First-principles data

PET-OMAD-S (machine-learned potential) gives a neutral missing tantalum atom in intermetallic TaAl (space group P63/mmc) (Ta-rich limit, 36-atom supercell) a defect formation enthalpy ΔH_f of 2.76 eV. r²SCAN gives the neutral sulfur self-interstitial in FeIn2S4 (iron indium sulfide) (space group I-42m) (35-atom supercell, referenced to the pure elements) a defect formation enthalpy ΔH_f of 1.68 eV. DFT-LDA gives neutral antisite titanium on the cobalt sublattice in intermetallic TiCoSn (space group P63/mmc) (36-atom supercell, referenced to the pure elements) (remark: doubtful: it includes the strain energy of another functional's geometry) a defect formation enthalpy ΔH_f of -0.06 eV. r2SCAN+D3(BJ) predicts that a neutral missing tellurium atom (site 1 of 2) in BaMo6Te6 (barium molybdenum telluride) (space group P-6) (26-atom supercell, referenced to the pure elements) has a defect formation enthalpy ΔH_f of 2.79 eV. GGA-PBEsol predicts that a neutral missing platinum atom in intermetallic Mg8ScPt6 (space group R-3) (30-atom supercell, referenced to the pure elements) has a defect formation enthalpy ΔH_f of 1.82 eV. r2SCAN+SOC gives a neutral missing palladium atom (site 2 of 3) in Ca2Pd4Ga3Sb (calcium palladium gallium antimonide) (space group P-4m2) (30-atom supercell, referenced to the pure elements) a defect formation enthalpy ΔH_f of 1.34 eV. DFT-LDA gives neutral antisite magnesium on the nickel sublattice in MgNi4As2 (magnesium nickel arsenide) (space group P42/mnm) (28-atom supercell, referenced to the pure elements) (remark: doubtful: it includes the strain energy of another functional's geometry) a defect formation enthalpy ΔH_f of 0.14 eV. r²SCAN gives neutral antisite scandium on the magnesium sublattice in MgScNb2N4 (magnesium scandium niobium nitride) (space group P2/m) (32-atom supercell, referenced to the pure elements) a defect formation enthalpy ΔH_f of -2.22 eV. r2SCAN+D3(BJ) gives a neutral missing selenium atom (site 1 of 2) in Pt2S2SeTe (space group Cm) (36-atom supercell, referenced to the pure elements) a defect formation enthalpy ΔH_f of 1.98 eV. r2SCAN+SOC predicts that a neutral missing aluminum atom (site 3 of 4) in intermetallic Mo2CuAl9 (space group P312) (36-atom supercell, referenced to the pure elements) (remark: doubtful: it includes the strain energy of another functional's geometry) has a defect formation enthalpy ΔH_f of 2.09 eV. r²SCAN predicts that a neutral missing potassium atom (12-fold site) in K3BiAs6Se12 (space group P-3) (44-atom supercell, referenced to the pure elements) has a defect formation enthalpy ΔH_f of 3.64 eV. PET-OMAD-S+D3(BJ) (machine-learned potential) gives a neutral Hg-on-S antisite (site 1 of 4) in CdHgZnS3 (space group P1) (24-atom cell, from the pure elements) a defect formation enthalpy ΔH_f of 2.16 eV. GGA-PBEsol predicts that neutral antisite cadmium on the aluminum sublattice in aluminate sodalite Cd4Al6O12S (46-atom supercell, referenced to the pure elements) has a defect formation enthalpy ΔH_f of 7.96 eV. r2SCAN+SOC gives the neutral lanthanum self-interstitial in intermetallic La2Pt3Zn4In (space group P-4m2) (30-atom supercell, referenced to the pure elements) (remark: doubtful: it includes the strain energy of another functional's geometry) a defect formation enthalpy ΔH_f of 3.17 eV. GGA-PBEsol gives a neutral missing nickel atom (site 1 of 3) in intermetallic PtNi5Al6 (space group Pmmm) (24-atom supercell, referenced to the pure elements) a defect formation enthalpy ΔH_f of 1.13 eV. HSE predicts that a neutral Ge vacancy (site 2 of 2) in SnGe2Si7 (space group P1) (30-atom cell, from the pure elements) (remark: doubtful: it includes the strain energy of another functional's geometry) has a defect formation enthalpy ΔH_f of 3.77 eV. DFT-LDA gives a neutral missing rubidium atom in RbBC4N4 (space group I41/a) (40-atom supercell, referenced to the pure elements) (remark: doubtful: it includes the strain energy of another functional's geometry) a defect formation enthalpy ΔH_f of 7.64 eV. HSE predicts that a neutral missing oxygen atom (site 2 of 2) in IrAl2O6 (iridium aluminum oxide) (space group P42/mnm) (36-atom supercell, referenced to the pure elements) (remark: doubtful: it includes the strain energy of another functional's geometry) has a defect formation enthalpy ΔH_f of 1.64 eV. MACE-MPA-0 (machine-learned potential) predicts that a neutral Ni-on-Mg antisite in Mg2Ni3B (space group R-3m) (24-atom cell, from the pure elements) has a defect formation enthalpy ΔH_f of 0.57 eV. PET-OMAD-S (machine-learned potential) predicts that a neutral In vacancy in Sc6In2N (space group Fm-3m) (36-atom cell, from the pure elements) has a defect formation enthalpy ΔH_f of 3.65 eV. SCAN gives neutral antisite yttrium on the scandium sublattice (site 2 of 4) in YSc4AlN6 (yttrium scandium aluminum nitride) (space group Cm) (24-atom supercell, referenced to the pure elements) (remark: doubtful: it includes the strain energy of another functional's geometry) a defect formation enthalpy ΔH_f of 1.02 eV. DFT-LDA gives a neutral Cd-on-Zn antisite (site 2 of 2) in MgCdZn4O6 (space group P3) (36-atom cell, from the pure elements) (remark: doubtful: it includes the strain energy of another functional's geometry) a defect formation enthalpy ΔH_f of 1.36 eV. r2SCAN+SOC gives a neutral missing nitrogen atom (site 3 of 3) in Ta3W2N5 (tantalum tungsten nitride) (space group P-6m2) (40-atom supercell, referenced to the pure elements) a defect formation enthalpy ΔH_f of 4.05 eV. PET-OMat-S (machine-learned potential) predicts that neutral antisite iron on the nickel sublattice (next to 4 Fe and 8 Ni) in intermetallic CrFe2Ni5 (space group I4/mmm) (32-atom supercell, referenced to the pure elements) has a defect formation enthalpy ΔH_f of -0.02 eV.